Computed values

DD-PBE0 on HSE06 geometries gives the S-C pair (S_C–C_i) in diamond (C) (charge +1, spin 1/2, about C1 symmetry, nucleus: S with 5 C at 1.65 to 1.78 Å, part of the defect, 2.79 Å from the atom with the most spin) a quadrupole coupling constant (QCC) eQV_zz/h for sulfur-33 of 6.09 MHz and a spin density integrated over the atom's Voronoi cell of 0.013 electrons.